DFT results

## Cu self-adatom on Cu(100) with 25 at.% Ru in the outermost layer
r2SCAN+rVV10 results
remark: not checked against measurements; the slab's magnetism may be an artefact; the added element's arrangement is assumed
lowest hopping diffusion barrier: 0.583 eV
exchange diffusion barrier with a surface atom: 0.808 eV